Computed values

When a Si$_{\mathrm{Ge}}$ center in monoclinic indium digermanate (16.7% Si) is calculated with GW (G0W0@PBEsol), the calculated widest gap near the Fermi level is 3.949 eV and the calculated gap between filled and empty levels is 3.949 eV. Measurements on undoped In2Ge2O7 (C2/m) find a band gap of 4.43 eV. When the (001) facet of Nb$_4$Ru (#12) (8.5 Å film) is calculated with PBEsol, the calculated band gap is 0.00 eV. We ran HISS on the (101) facet of Ba$_3$In$_2$O$_4$S$_2$ (#139) (4.2 Å film) and found that its calculated smallest direct gap is 2.539 eV. We ran r²SCAN on the (110) surface of Mg5NiZn4 (P4/mmm) (4.5 Å film) (remark: doubtful: the cells may differ in a second way, such as a distortion that only some of them made, so their differences needn't come from the stated change) and found that its distance between the film's outermost nuclei is 3.546 Å and its shortest distance between two atoms is 2.604 Å. We ran r²SCAN on a Nb$_{\mathrm{Sc}}$ center (8-fold site) in Sc$_5$Ge$_3$ (#193) (10% Nb) and found that its density of states within about 0.4 eV of the Fermi level is 0.637 states/eV per atom. When the (100) facet of TiCu$_2$ (#63) (15.7 Å film) is calculated with r2SCAN+D3(BJ)-ATM, the surface energy is 2.65 J/m2. When the (100) facet of Co$_2$Ge$_3$O$_8$ (#12) (14.3 Å film) is calculated with r²SCAN, the surface energy is 0.71 J/m2. We ran PBEsol on a Cu$_{\mathrm{Cd}}$ center in Mg$_2$CdZnS$_4$ (#121) (1 in 4) and found that its net spin moment of the cell is 1 μB and its largest spin moment on one atom is 0.356 μB. When the (001) facet of WNi$_8$ (#139) (7.1 Å film) is calculated with PBEsol, the calculated band gap is 0.00 eV. We ran r2SCAN+rVV10 on Co$_2$Sb$_3$ (#167) and found that its volume is 18.9 Å³/atom. When Ba$_3$Pt$_4$Sn$_4$ (#217) is calculated with r²SCAN, the density of states within about 0.4 eV of the Fermi level is 0.589 states/eV per atom, the shear modulus (Hill average) is 13.87 GPa, the Young's modulus (Hill average) is 39.17 GPa, the elastic constant C11 is 115.5 GPa, the elastic constant C12 is 53.74 GPa and the elastic constant C44 is 7.58 GPa. When an O$_{\mathrm{S}}$ center (site 1 of 2) in Sc$_6$Ge$_2$PS$_3$ (#2) (1 in 9) is calculated with PBEsol, the density of states within about 0.4 eV of the Fermi level is 0.306 states/eV per atom.